Q: What does r2SCAN meta-GGA give for the (010) surface of MnPd4B (space group Cmmm)?
A: The work function is 5.2 eV.

Q: What does r²SCAN+rVV10 give for the (111) surface plane of InSn3Sb (space group C2/m, No. 12)?
A: The work function is 4.5 eV.

Q: What does r2SCAN meta-GGA give for the (100) surface plane of Ti8AlC4 (space group I4/m, No. 87)?
A: The work function is 3.8 eV.

Task: estimate the r2SCAN meta-GGA result for the (111) surface of NbRh3 (space group Pm-3m).
Answer: work function 5.0 eV